DFT results

r2SCAN meta-GGA run on BaAg5In2 (Immm) finished: colour parameter L* = 90, CIELAB a* (+ red, − green) = -1, CIE 1976 b* coordinate = 8, chroma C* = 8
r2SCAN meta-GGA run on HfNb3 (Immm) finished: colour parameter L* = 78, CIELAB a* (+ red, − green) = 5, CIE 1976 b* coordinate = 3, chroma C* = 6
r2SCAN meta-GGA run on Ba3Pt4In2Ga2 (P-3m1) finished: colour parameter L* = 81, CIELAB a* (+ red, − green) = -8, CIE 1976 b* coordinate = 15, chroma C* = 17
r2SCAN+rVV10 run on PbIrBr6 (C2/m) finished: colour parameter L* = 48, CIELAB a* (+ red, − green) = -2, CIE 1976 b* coordinate = -3, chroma C* = 4
r2SCAN meta-GGA run on Y2PdAl (Fm-3m) finished: colour parameter L* = 69, CIELAB a* (+ red, − green) = 4, CIE 1976 b* coordinate = 9, chroma C* = 10
r2SCAN+rVV10 run on AgTe2S4 (C2/m) finished: colour parameter L* = 72, CIELAB a* (+ red, − green) = 3, CIE 1976 b* coordinate = -5, chroma C* = 6
r2SCAN meta-GGA run on Mg8ZnIn2 (Immm) finished: colour parameter L* = 92, CIELAB a* (+ red, − green) = -1, CIE 1976 b* coordinate = -2, chroma C* = 2
r2SCAN meta-GGA run on Sc3PtGe3 (C2/m) finished: colour parameter L* = 73, CIELAB a* (+ red, − green) = 1, CIE 1976 b* coordinate = -2, chroma C* = 2
r2SCAN meta-GGA run on ScTiIrCu (F-43m) finished: colour parameter L* = 73, CIELAB a* (+ red, − green) = 7, CIE 1976 b* coordinate = 16, chroma C* = 17
r2SCAN meta-GGA run on Mg6RhAg2 (P-3m1) finished: colour parameter L* = 88, CIELAB a* (+ red, − green) = 0.00, CIE 1976 b* coordinate = -1, chroma C* = 1
r2SCAN meta-GGA run on La3YAu4 (P4/mmm) finished: colour parameter L* = 83, CIELAB a* (+ red, − green) = -12, CIE 1976 b* coordinate = 15, chroma C* = 19
r2SCAN meta-GGA run on Zr4Cu3As8 (P-4m2) finished: colour parameter L* = 78, CIELAB a* (+ red, − green) = 0.00, CIE 1976 b* coordinate = 6, chroma C* = 6
r2SCAN meta-GGA run on Sr2Au3Zn4In (P-4m2) finished: colour parameter L* = 88, CIELAB a* (+ red, − green) = -1, CIE 1976 b* coordinate = 4, chroma C* = 5
r2SCAN meta-GGA run on ordered Mg0.5Zn2.5Au2 (C2/m) finished: colour parameter L* = 90, CIELAB a* (+ red, − green) = 1, CIE 1976 b* coordinate = -1, chroma C* = 1
r2SCAN meta-GGA run on HfIr2 (I4_1/amd) finished: colour parameter L* = 78, CIELAB a* (+ red, − green) = 1, CIE 1976 b* coordinate = 0.00, chroma C* = 2
r2SCAN meta-GGA run on MgIn3Sn3 (R-3) finished: colour parameter L* = 95, CIELAB a* (+ red, − green) = 0.00, CIE 1976 b* coordinate = 0.00, chroma C* = 0.00
r2SCAN meta-GGA run on Ba2Au3GaSn4 (P-4m2) finished: colour parameter L* = 78, CIELAB a* (+ red, − green) = 1, CIE 1976 b* coordinate = 1, chroma C* = 1
r2SCAN+rVV10 run on ZrTe3 (Cmcm) finished: colour parameter L* = 68, CIELAB a* (+ red, − green) = 2, CIE 1976 b* coordinate = 2, chroma C* = 3
r2SCAN meta-GGA run on NiCu5 (Amm2) finished: colour parameter L* = 85, CIELAB a* (+ red, − green) = 1, CIE 1976 b* coordinate = 4, chroma C* = 4
r2SCAN meta-GGA run on Ba2Mg4AgGe3 (P-4m2) finished: colour parameter L* = 70, CIELAB a* (+ red, − green) = 4, CIE 1976 b* coordinate = -8, chroma C* = 9
r2SCAN meta-GGA run on LaMgZnIn2 (I-4m2) finished: colour parameter L* = 79, CIELAB a* (+ red, − green) = -1, CIE 1976 b* coordinate = 0.00, chroma C* = 1
r2SCAN meta-GGA run on Y3RuGa3 (C2/m) finished: colour parameter L* = 76, CIELAB a* (+ red, − green) = -1, CIE 1976 b* coordinate = 6, chroma C* = 6
r2SCAN meta-GGA run on Mg2InGa8 (P4/mmm) finished: colour parameter L* = 94, CIELAB a* (+ red, − green) = 0.00, CIE 1976 b* coordinate = 0.00, chroma C* = 0.00
r2SCAN meta-GGA run on Mg3Rh4Si (R-3m) finished: colour parameter L* = 78, CIELAB a* (+ red, − green) = 1, CIE 1976 b* coordinate = 4, chroma C* = 4